Computed values

When RhAl3 [P4/nmm] is calculated with PET-OMat-S (machine-learned potential) (remark: without LO-TO splitting), the highest Γ-point phonon frequency is 360 1/cm.
We ran r²SCAN on T′-La2CuO4 [I4/mmm] (-2.25% biaxial strain in the (100) plane, other dimensions held) and found that its lowest Γ-point phonon frequency excluding acoustic modes (imaginary reported as negative) is 133.5 1/cm.
We ran HSEsol on InGa2Al3Sb6 [P3m1] (at 1 GPa) and found that its calculated band gap E_g is 0.9 eV.
When Rh2Ga2Ge [#164] is calculated with PBEsol, the mean atomic volume is 15 Å3/atom.